| Formula | Case | Method | Remark | ⁶⁹Ga isotropic hyperfine coupling [MHz] | Anisotropic part (A∥ − a_iso)/2 of the ⁶⁹Ga hyperfine interaction [MHz] |
|---|---|---|---|---|---|
| GaN | P-Ca pair (P_N–Ca_Ga), charge 0, spin 1/2, about C3v symmetry, nucleus: Ga with 4 N at 1.96 to 1.97 Å, 3.06 Å from the atom with the most spin | DD-PBE0 on HSE06 geometries | the isotropic part lacks core polarization | -8.24 | 0.32 |